With LDA, we obtain for GaAl3As4 (P-4m2) (remark: doubtful) an electron effective mass of 0.32 m_e. Calculations on AlScIn2N4 (I-4m2, No. 119) with r2SCAN yield an electron effective mass of 0.18 m_e. With LDA, we obtain for NaSbF6 (Fm-3m) (+1.5% uniaxial strain along [111]) an electron effective mass of 0.83 m_e. Calculations on B2NP (P-4m2) with LDA yield an electron effective mass of 0.25 m_e. With TASK, we obtain for ScGaN2 (R-3m) (at 4 GPa) an electron effective mass of 0.50 m_e. Calculations on B1 calcium monotelluride (at 0.5 gigapascals) with LDA yield an electron effective mass of 0.29 m_e. Calculations on CaAlSiH (P3m1, No. 156) (ε_biax = -3% in the (0001) plane, all other strains zero) with revPBE+D3(BJ) yield an electron effective mass of 0.37 m_e. Calculations on Zn2STe (R3m) (-1.5% uniaxial strain along [0001]) with PBE+U yield an electron effective mass of 0.14 m_e. Calculations on zinc blende aluminum monophosphide with PBEsol yield an electron effective mass of 0.32 m_e. Calculations on ordered RbI0.25Br0.75 (Pm-3m, No. 221) with optB88-vdW yield an electron effective mass of 0.36 m_e. Calculations on cesium hexafluoroniobate(V) (R-3, No. 148) with r2SCAN (remark: doubtful) yield an electron effective mass of 7.12 m_e. With PBE+D3(BJ), we obtain for wurtzite beryllium monoxide (P63mc, No. 186) an electron effective mass of 0.55 m_e.